First-principles data

formula	case	method	mean Bader charge of Zn [e]	mean Bader charge of Ca [e]	mean Bader charge of S [e]
Ca-doped layered hexagonal ZnS (25% of cation sites, layers held flat)	cell and ions relaxed to zero stress, single Zn$_{36}$Ca$_{12}$S$_{48}$ SQS cell	r2SCAN+rVV10	1.00	1.50	-1.12